## glassy InGaZnO4, O atom (neighbours Ga at 1.80 Å (which has 4 O), Ga at 1.90 Å (5 O), Zn at 1.93 Å (4 O); 3.62 Å from the defect) at an O vacancy holding one H (charge -1; as H on metal; the missing O was bonded to 2 In, 1 Ga and 1 Zn; nearest metals In at 2.1 Å, Ga at 2.1 Å, Zn at 2.2 Å, In at 2.3 Å and Zn at 3.3 Å)
r2SCAN ΔSCF results
remark: not checked against measurements; a learned potential made the glass; it may ionize in a larger cell; metals trap two of the electrons, and in HSE06 such forms are almost never as stable as charge +1; without the cell's charged background, about 0.2 eV higher per unit of positive charge
O 1s binding energy relative to the average for oxygen in the defect-free film: -0.02 eV

## α-cristobalite SiO2(101) slab with single (Q3) silanols at a coverage of 4.9 nm⁻², O atom (in Cl2HHfO2; bonded to H, O and Hf) of the adsorbed product of the step O-HfCl3* + H2O2 → O-HfCl2(OOH)* + HCl (earlier: HfCl4 binds at O-H and loses Cl as HCl), at a coverage of 0.61/nm²
HSE06 ΔSCF on r2SCAN+rVV10 geometries results
remark: not checked against measurements; the product may have lower forms; less sure, as electrons probably drifted into a level that the hole pulls down
O 1s BE shift (ref. O bound to H and O in H2O2 gas): 0.06 eV